Computed values

* Mo2Bi6O15 (P1): HSE06 calculated band-gap energy 3.44 eV
* VO(AsO4)·3H2O (P-4): r²SCAN+rVV10 net magnetization 0.00 Bohr magnetons per atom
* Mo2O5F2 (P1): r²SCAN+U+rVV10 rigidity modulus 26 GPa, Young's modulus 57 GPa
* Zn17Rb12GeS24 (C2): r2SCAN density 3.75 g/cm3, energy relative to competing phases 31 meV atom⁻¹, cohesive energy 3.13 eV atom⁻¹
* La2IrCl2 (P-3m1): r2SCAN net magnetization 0.00 Bohr magnetons per atom
* AlAgCs4Ge2Se8 (001) surface (C2): r²SCAN+rVV10 semilocal IP 3.61 eV, semilocal EA 1.85 eV
* Ga2PdEr (Cmcm): r2SCAN density 9.58 g/cm3, energy relative to competing phases -35 meV atom⁻¹, density of states at the Fermi level 0.36 per eV per atom
* CuMgAs (001) surface (P4/nmm): r2SCAN E_surf 0.66 J/m2
* Pt4IrNi3Ta4 (Pm): r2SCAN net magnetization 0.00 Bohr magnetons per atom
* CdMgS2 (0001) surface (R32): r2SCAN E_surf 0.37 J/m2
* Y2Lu2C3 (I213): HSE06 calculated band-gap energy 1.14 eV
* VTi2C3 (C2/m): r2SCAN bulk elastic modulus 283 GPa